First-principles data

## Ba3CaSn2O9 [P-3m1], -1% biaxial strain in the (10-10) plane
vdW-DF-C09 results
N(E) within ~0.4 eV of E_F: 0.820 states/eV per atom

## ordered Ta1.5Nb0.5Si [Cmcm, #63]
r2SCAN results
N(E) within ~0.4 eV of E_F: 0.566 states/eV per atom

## Fe2 Ge1 Mn2 Sc4 Si3 [Pm, #6], under biaxial strain of +1.5% in the (010) plane
PBEsol results
N(E) within ~0.4 eV of E_F: 0.722 states/eV per atom
spin polarization around the Fermi energy: -2.90 %
largest local magnetic moment (spin contribution): 1.516 μ_B
strain energy: 2.620 meV/atom
mean in-plane normal stress in the tension-positive convention: 1.986 GPa

## skutterudite LaOs4As12, pressure: 9 GPa
r2SCAN results
N(E) within ~0.4 eV of E_F: 0.513 states/eV per atom

## In5GaN5As [Cm], +2% biaxial strain in the (001) plane, other dimensions held
optPBE-vdW results
N(E) within ~0.4 eV of E_F: 0.072 states/eV per atom

## Nb1 Te8 Ti2 W1 [Pmm2, #25]
rev-vdW-DF2 results
N(E) within ~0.4 eV of E_F: 0.627 states/eV per atom

## Au3 Ni1 Sn3 [R-3, #148]
PBEsol results
N(E) within ~0.4 eV of E_F: 0.424 states/eV per atom

## PdAg3Au3In5 [P3m1], on the lattice of PdNi3Au3In5
LDA results
N(E) within ~0.4 eV of E_F: 0.349 states/eV per atom

## As1 Bi1 Te1 [Pnma, #62], at the lattice parameters of BiAsSe
HSE06 results
N(E) within ~0.4 eV of E_F: 0.087 states/eV per atom

## Magnéli phase V9O17, under biaxial strain of -0.75% in the (001) plane
r2SCAN results
remark: doubtful: the cells may differ in a second way, such as a distortion that only some of them made, so their differences needn't come from the stated change
N(E) within ~0.4 eV of E_F: 0.397 states/eV per atom
largest local magnetic moment (spin contribution): 1.224 μ_B
strain energy: 2.187 meV/atom

## Cr1 N6 Nb1 W4 [P-6m2, #187], (0001)-layered antiferromagnetic order
PBEsol results
N(E) within ~0.4 eV of E_F: 0.568 states/eV per atom
largest local magnetic moment (spin contribution): 0.417 μ_B

## Re1 S1 Te1 [Cm, #8]
r²SCAN+rVV10 results
N(E) within ~0.4 eV of E_F: 0.287 states/eV per atom

## Hf1 Mn4 Ti6 Zr1 [I4/mmm, #139], pressure: 20 GPa
HSE06 results
remark: doubtful: the average over energy may be far from the value at the Fermi level itself, and can even change the other way
N(E) within ~0.4 eV of E_F: 0.582 states/eV per atom

## Ta6O [C2/m]
r2SCAN results
N(E) within ~0.4 eV of E_F: 0.573 states/eV per atom
G_Hill: 100.2 GPa
aggregate Young's modulus Y (VRH): 260.7 GPa
Poisson's ratio (Voigt–Reuss–Hill average): 0.301
longitudinal sound velocity v_l (polycrystalline): 4.691 km s⁻¹
polycrystalline shear wave velocity: 2.505 km s⁻¹

## Al4 In2 N5 P1 [P3m1, #156]
WC results
N(E) within ~0.4 eV of E_F: 0.048 states/eV per atom

## In8 Ir1 La2 [P4/mmm, #123]
PBEsol results
N(E) within ~0.4 eV of E_F: 0.403 states/eV per atom

## Pb3 Ti5 [P6_3/mcm, #193]
SOGGA results
N(E) within ~0.4 eV of E_F: 1.020 states/eV per atom

## Nb1 S2 Se2 W1 [P-3m1, #164]
GFN1-xTB (tight binding) results
remark: doubtful: it relaxed to a cell whose proportions differ from the given one's by over 8%
N(E) within ~0.4 eV of E_F: 0.637 states/eV per atom

## Cu4 Li1 Ni7 [Pmm2, #25]
TM results
N(E) within ~0.4 eV of E_F: 0.995 states/eV per atom
spin polarization around the Fermi energy: -43.08 %
largest local magnetic moment (spin contribution): 0.486 μ_B

## Ir2 Ru3 Sc6 [Immm, #71]
r2SCAN results
N(E) within ~0.4 eV of E_F: 0.546 states/eV per atom
G_Hill: 48.62 GPa
aggregate Young's modulus Y (VRH): 130.1 GPa
Poisson's ratio (Voigt–Reuss–Hill average): 0.338
longitudinal sound velocity v_l (polycrystalline): 4.934 km s⁻¹
polycrystalline shear wave velocity: 2.441 km s⁻¹

## Mo2 S8 Ti1 [C2/m, #12], at the lattice parameters of ZrMo2S8
rev-vdW-DF2 results
N(E) within ~0.4 eV of E_F: 0.373 states/eV per atom

## Co1 Fe3 Ni7 Pt1 [Pmm2, #25]
optB86b-vdW results
N(E) within ~0.4 eV of E_F: 0.895 states/eV per atom
spin polarization around the Fermi energy: -57.39 %
largest local magnetic moment (spin contribution): 2.889 μ_B

## ordered SnSe1.5Te0.5 [P-6m2, #187]
PBEsol results
N(E) within ~0.4 eV of E_F: 0.458 states/eV per atom

## Ca1 La3 Pd2 Si2 [P1, #1]
r2SCAN results
N(E) within ~0.4 eV of E_F: 0.641 states/eV per atom